* HfO2/SiO2 gate stack on Si(110), interstitial H (charge +1; 1.5 Å into the amorphous SiO2 from the SiO2/HfO2 interface nearest the channel's lower face; nearest its centre are H at 0.0 Å, O at 1.0 Å and Si at 2.2 Å) in a stack: PBEsol on HSE06 geometries (remark: atoms' shifts narrowly missed their lab check; one small model of the interface) O 1s ΔBE due to the defect (initial state, single atom, r = 3.6 Å from the defect centre) 0.79 eV, O 1s ΔBE due to the defect (initial state, single atom, r = 3.7 Å from the defect centre) 0.37 eV, O 1s ΔBE due to the defect (initial state, single atom, r = 3.9 Å from the defect centre) 0.62 eV
* gas-phase dissociative electron attachment e⁻ + Zr(OEt)3 → Zr(OEt)2 + OEt⁻: PBE0-D3(BJ)//ωB97X-D3(BJ) (remark: not checked against measurements; a ground state's spin is unsure) thermodynamic threshold energy at 0 K 3.56 eV
* a-Al2O3 (7.2 OH/nm²), reaction O-H* + MoO2Cl2 → O-MoO2Cl* + HCl at a full inhibitor layer of acetic acid (bound by AcOH + OH* → C2H3O2* + H2O; 5.4 per nm²), A = 1.11 nm², P = 10 Pa: transition-state theory on rev-vdW-DF2//r2SCAN+rVV10 (remark: not checked against measurements; one patch of a glass that a learned potential made; the reference layer relaxed to a lower form; the slab has a lower form; with estimated vibrations) E_a for desorption of the gaseous product (Arrhenius, 400 °C) 0.37 eV
* amorphous In2O3 (a-In2O3), O atom (bonded to 4 In at 2.15 to 2.24 Å) (the lower in coupling of 2 such), pristine structure from quench run 3: DFT-r2SCAN (remark: such values missed their lab check; a learned potential made the glass) ¹⁷O quadrupole coupling C_Q (eQV_zz/h) -3.02 MHz, EFG asymmetry parameter η 0.32
* Mo(CH2CHCH2)4 adsorbed on the Mo(110) surface: RPBE//rev-vdW-DF2 (remark: the same calculation in rev-vdW-DF2 missed its lab check) E_ads (negative if bound) -0.26 eV, energy of formation from Mo(s), CH4(g) and H2(g) 15.25 eV
* an isolated pair of neutral K and Te atoms, lowest electronic state found, spin-unrestricted: scalar-relativistic r2SCAN S² expectation value at an internuclear distance of 2 Å 0.75, S² expectation value at an internuclear distance of 2.2 Å 0.76, S² expectation value at an internuclear distance of 2.4 Å 0.76, S² expectation value at an internuclear distance of 2.6 Å 0.76
* electron-induced fragmentation of a free ZrCl3(O2CH) molecule into ZrCl3 + O2CH⁺ + 2e⁻ with the ion in a rearranged structure: r2SCAN-D4//ωB97X-D3(BJ) (remark: not checked against measurements) thermodynamic threshold energy at 0 K 12.80 eV
* a shorted capacitor of polar (Pca21) Hf0.5Zr0.5O2 (001) between TiN(110) electrodes, 8 cation planes thick, ordered alloy, rock-salt TiN strained to fit the film, abrupt single-domain model, polarization counted from cubic fluorite: RPBE on r2SCAN+rVV10 geometries (remark: the same calculation in HSE06 missed its lab check) conduction-band offset from the electrode Fermi level (P away from the interface) 1.70 eV, electron Schottky barrier height with polarization pointing toward the interface 0.66 eV, p-type Schottky barrier with polarisation pointing away from the interface 2.42 eV, p-type SBH (polarization into the interface) 3.46 eV
* wurtzite GaN with Er on 33.3% of the cation sites, stress-free, one quasi-random Ga32Er16N48 cell, uniform polarization reversal through the layered hexagonal structure: r2SCAN+rVV10 (remark: this method missed its lab check; real films switch at far lower fields) E_c,int from the path's maximum slope, forward direction 22.9 MV/cm, E_c,int from the path's maximum slope, backward direction 23.0 MV/cm
* ScPd (Pm-3m): r2SCAN with spin–orbit coupling (remark: not checked against measurements) S_F, summed over both spins 38.5 Å⁻², average Fermi velocity 7.31 ×10⁵ m/s, density of states at the Fermi level 0.600 states/(eV atom)
* aqueous cleavage of the Si-O bond of Si(OH)3-OCH3 (a cluster model of deposited SiO2) by HF, 3 added explicit waters, c(etchant) = 1 mol/L, along the associative path: ωB97M-V/SMD//B3LYP-D4 (remark: this method missed its lab check) Gibbs free energy of the product complex relative to the separated reactants at 25 °C -3.7 kJ/mol
* gas-phase ion-pair formation e⁻ + ZnEt2(thf) → ZnEt(thf)⁺ + C2H5⁻ + e⁻, thf: tetrahydrofuran: r2SCAN-D4//ωB97X-D3(BJ) (remark: not checked against measurements) thermodynamic threshold energy at 0 K 8.01 eV
* one Pt atom on free-standing graphene with a divacancy whose 4 rim atoms each carry one H, at the transition state for passing through: r2SCAN+rVV10 (remark: the highest hop lies on one face, not in the crossing) distance of the atom from the monolayer mid-plane 1.71 Å, Bader charge on the Pt atom 0.01 e, m_Hirshfeld(Pt) 0.00 μ_B, N↑ − N↓ 0 μ_B, nearest-neighbor Pt–C distance 1.97 Å, energy cost of deforming the sheet 1.30 eV
* InGaZnO4 in a low-density amorphous state at 5.24 g/cm³, Ga atom (bonded to 4 O; 3.27 Å from the defect) at an O vacancy (charge 0; the missing O was bonded to 1 In, 1 Ga and 1 Zn; nearest metals Zn at 1.7 Å, In at 1.7 Å, Ga at 2.8 Å, In at 3.1 Å and Ga at 3.3 Å): DFT-r2SCAN (remark: not checked against measurements; a learned potential made the glass; with the core hole its sign may differ) Ga 1s binding energy shift in the initial-state approximation, relative to the Ga mean in the pristine film 0.02 eV, initial-state contribution to the Ga 1s binding energy shift, referenced to the same atom with no defect present 0.07 eV
* gas-phase dissociative electron attachment e⁻ + Ru(acac)(cod) → Ru(cod)⁻ + acac, acac: acetylacetonato, cod: 1,5-cyclooctadiene: r2SCAN-D4//ωB97X-D3(BJ) (remark: not checked against measurements) thermodynamic threshold energy at 0 K 4.13 eV
* standard-density a-SiO2 network prepared by the bond-switch technique, one CH4 molecule, TS geometry at one supercell's bottleneck, ringed by 7 Si and 7 O atoms and centred 2.23 Å from the nearest atom of the empty host, with a closest H–O contact of 1.95 Å: r2SCAN+rVV10 (remark: the glass is a bond-switching model) 13th highest guest harmonic frequency in the frozen-host approximation 290 cm⁻¹, 14th highest guest harmonic frequency in the frozen-host approximation 270 cm⁻¹